Simulation summary

m-ZrO2, defect pair of a fluorine interstitial defect and substitutional strontium on the zirconium site (F_i–Sr_Zr), in its lowest form at each charge / r2SCAN meta-GGA (remark: not checked against measurements) / lowest eigenvalue of the elastic dipole tensor in charge state -3, with the Fermi level at the VBM (positive for lattice expansion) 17.1 eV / second-largest principal value of the elastic dipole tensor Pij at q = -3 with the Fermi level at the valence band edge (positive sign for expansion) 17.9 eV / largest elastic dipole eigenvalue at charge -3, Fermi energy at the valence-band maximum (positive if the lattice expands) 28.8 eV
hydroxylated HfO2 (monoclinic) (-111), 2.3 terminal + 2.3 bridging OH/nm^2, reaction OH* + CF3COOH → O2CCF3* + H2O (surface group's replacement), 1.31 nm² cell / HSE06-D3(BJ)//r²SCAN+rVV10 (remark: not checked against measurements; a barrierless path may exist; a higher saddle may lie on the way; the saddle covers only a later part of the step; the saddle covers only part of the step; the saddle may be that of another motion) / energy barrier of the reverse surface reaction, from adsorbed products 0.30 eV
gaseous TaO(NH2), name: amidooxotantalum / binary-encounter-Bethe (BEB) theory on G0W0 levels//ωB97X-D3(BJ) (remark: not checked against measurements; spin-contaminated) / Maxwell-averaged electron ionisation rate coefficient ⟨σv⟩ at Te = 2 eV 1e-15 m³/s / Maxwell-averaged electron ionisation rate coefficient ⟨σv⟩ at Te = 3 eV 5.2e-15 m³/s / Maxwell-averaged electron ionisation rate coefficient ⟨σv⟩ at Te = 5 eV 2.3e-14 m³/s / Maxwell-averaged electron ionisation rate coefficient ⟨σv⟩ at Te = 10 eV 8.8e-14 m³/s
gas-phase ligand exchange Sc(Me-amd)Cp2 + AlH3 → ScHCp2 + AlH2(Me-amd), Me-amd: N,N'-dimethylacetamidinate / ωB97X-D3(BJ) / Sc–N bond distance (reacting bond, first reactant) 2.18 Å / Mayer bond order of the first reactant's reacting scandium–nitrogen bond 1.16 / net charge on the Sc atom in reactant 1 by Hirshfeld partitioning 0.42 e / r(Al-H) for the reacting bond of reactant 2 1.59 Å / Mayer bond order of the reacting Al-H bond in the second reactant 0.95 / Al Hirshfeld charge (reactant 2) 0.49 e
4H-SiC(000-1), with one H on each top C atom, after replacing 6.1 H per nm² by Br, reaction H(surface) + 1/2 Br2(g) → Br(surface) + 1/2 H2(g), 0.98 nm² cell / HSE06//r²SCAN+rVV10 (remark: r2SCAN+rVV10 missed its lab check on metals; on the hexagonally stacked one of this polytype's two terraces) / cumulative average reaction energy up to this coverage, starting from zero 0.58 eV
wurtzite AlN, defect pair of a hydrogen interstitial defect and substitutional titanium on the aluminum site (H_i–Ti_Al), net spin 0 μB at charge 0 and 1 μB at charge -1 / DD-r²SCAN + one-dimensional multiphonon theory with HSE06 coupling (remark: such values missed their lab check badly, and real capture can be far faster) / direct multiphonon-emission cross section for conduction-band electron capture at room temperature, q = 0 3.6e-20 cm²
F in-diffusion at the Ru/Si-terminated CsCl-type RuSi(110) surface, 1.4 F atoms/nm², from its most stable site on the surface to that up to 2.15 Å deep / RPBE on rescaled rev-vdW-DF2 geometries (remark: not checked against measurements; the shallow and deep sites lie at nearly one depth; the saddle leads to a state with a displaced host atom) / Ea (overall, without ZPE) 5.37 eV
gas-phase conversion of BCl3 to BBrCl2 via protonolysis by HBr with release of HCl / ωB97M-V//ωB97X-D3(BJ) / κ_Eck at 100 °C for the highest-lying TS 1.8 / κ_Eck at 200 °C for the highest-lying TS 1.4 / κ_Eck at 300 °C for the highest-lying TS 1.3 / κ_Eck at 400 °C for the highest-lying TS 1.2
β-Ga2O3, substitutional iron on the gallium site (Fe_Ga), charge -1, spin 2, on the Ga site with 6 O at a mean 2.00 Å, about Cs symmetry, nucleus: Ga with 6 O at 1.95 to 2.10 Å, 3.11 Å from the atom with the most spin, mean of 2 alike / PBEsol on HSE06 geometries / e²qQ/h for ⁶⁹Ga 12.8 MHz / net unpaired spin inside the atomic Voronoi polyhedron 0.001 electrons
MgZnO2 (Pmc21, no. 26), substitutional phosphorus on the oxygen site (P_O), an ordered alloy, on the 2a site with 2 Mg + 2 Zn neighbours at a mean 1.98 Å / r²SCAN with HSE06 band edges (remark: the host's gap may be too narrow; this method missed its lab check) / (+/0) donor level above the valence band 1.91 eV / (+/0) donor level below the conduction band 1.96 eV / (0/-) acceptor level above the valence band 2.83 eV / (0/-) acceptor level below the conduction band 1.04 eV
β-Si3N4(0001) with NH2 at 6.0 × 10¹⁴ cm⁻² and NH at 6.0 × 10¹⁴ cm⁻², reaction Ta-N-H* + TaCl5 → Ta-N-TaCl4* + HCl (next cycle's ligand exchange; following N-H* + TaCl5 → N-TaCl4* + HCl and then N-TaCl4* + NH3 → N-TaCl3(NH2)* + HCl and then N-TaCl3(NH2)* + NH3 → N-TaCl2(NH2)2* + HCl and then N-TaCl2(NH2)2* + NH3 → N-TaCl(NH2)3* + HCl and then N-TaCl(NH2)3* + NH3 → N-Ta(NH2)4* + HCl; the grafted Ta is bonded to one NH of the surface), 1.50 nm² cell / rev-vdW-DF2//r²SCAN+rVV10 (remark: r2SCAN+rVV10 missed its lab check on barriers; a lower path may exist; the saddle may be that of another motion) / Ea (from the adsorbed state) 0.65 eV / transition state energy ETS referenced to the non-interacting reactants -1.23 eV / reverse barrier from an intermediate 0.28 eV / effective barrier with desorption included (largest climb from any state to a later one along the reaction path) 1.04 eV
non-crystalline In-Ga oxide of metal composition In:Ga = 1:1, O atom (bonded to 3 Ga; 1.77 Å from the defect) at interstitial H (charge -1; as a hydroxyl; nearest metals Ga at 2.3 Å, Ga at 2.5 Å, In at 2.6 Å, Ga at 2.6 Å and In at 2.9 Å) / r2SCAN meta-GGA (remark: such values missed their lab check; a learned potential made the glass; metals trap two of the electrons, and in HSE06 such forms are almost never as stable as charge +1; includes a lasting rearrangement of the glass) / oxygen-17 quadrupolar coupling C_Q 3.95 MHz / quadrupole asymmetry parameter η 0.80
Zr(NEtMe)4 adsorbed on hydroxylated rutile SnO2(110), with 4.7 terminal OH and 4.7 bridging OH per nm², coverage 0.58 per nm², reacted: ZrC12H33N4 (with H from the surface, on O) / rev-vdW-DF2//r²SCAN+rVV10 (remark: not checked against measurements; depends on the slab's thickness; other products may be lower) / ΔE_ads, reactive, from the gas phase (exothermic < 0) -1.93 eV
adsorbate-free Ir(111), band of the in-plane vibration of H bonded to three Ir (the higher in wavenumber of 2 such; one mode per cell) at the reacting site before the step NMe2* + H* → HNMe2 (earlier: HNMe2 dissociates at a bond to H), 1.0 nm² cell / rev-vdW-DF2 (remark: not checked against measurements) / infrared intensity per cell for polarization perpendicular to the surface 0.3 km/mol
InGaZnO4 (P2/m), Sn on In's site next to Zn on Ga's site, with its cations ordered, on the In site with 6 O neighbours at a mean 2.19 Å, net spin 1 μB at charge +1 and 0 μB at charge 0 / DD-r²SCAN + one-dimensional multiphonon theory with HSE06 coupling (remark: the carrier changes its orbital on the way; from an extrapolated curve; such values missed their lab check badly, and real capture can be far faster) / direct NMP hole capture cross section, 300 K, charge state 0 7.4e-16 cm²
YPt2Si2 (I4/mmm, no. 139) / r2SCAN meta-GGA (remark: not checked against measurements; the lattice has imaginary phonons at 295 K in one or more functionals) / Si-s fraction of the projected DOS at the Fermi energy 3 % / Si p-orbital share of the PDOS at EF 25 % / PDOS_Si-d(EF)/ΣPDOS(EF) 1 %